Crystal  Space group  Case  Theory  Remark  Result
Ta5AlSi2  Fmmm  substitutional Pb impurity at the Al site, on 1 of 4 sublattice sites  BLYP  doubtful: it includes the strain energy of another functional's geometry  substitution energy 2.57 eV
Ti2VC  P6_3/mmc  -  hybrid DFT (HSE06)  doubtful: the cell's symmetry or starting geometry may have kept it from a lower structure  D(E) averaged from about 0.4 eV below to about 0.4 eV above E_F 0.687 states/eV per atom
(0 1 0)-oriented Na4TlI5 surface  Immm  9.9 Å thick  DFT (PBEsol)  -  ionization energy 5.50 eV
(11-20)-oriented ordered Cd0.5Hg0.5S surface  R3m  8.3 Å thick  HSE06@PBE  -  E_vac − E_CBM 4.43 eV
Sr2Au3Al6  P-62m  (10-10) surface, 13.7 Å film  vdW-DF2  doubtful: it includes the strain energy of another functional's geometry  surface formation energy 1.10 J/m^2
Ta2MoPd  P4/mmm  -  DFT (PBEsol)  -  minimum optical phonon frequency ω_min at the Γ point (imaginary modes negative) 104.0 cm-1
Ca5Au2  P-1  substitutional Hf impurity at the Ca site (3-fold site), on 1 of 20 sublattice sites  DFT (PBEsol)  -  D(E) averaged from about 0.4 eV below to about 0.4 eV above E_F 0.885 states/eV per atom
titanium orthosilicate  F-43m  -  LAK  -  calculated largest energy gap near the Fermi level 4.725 eV; calculated energy gap between occupied and unoccupied states 4.725 eV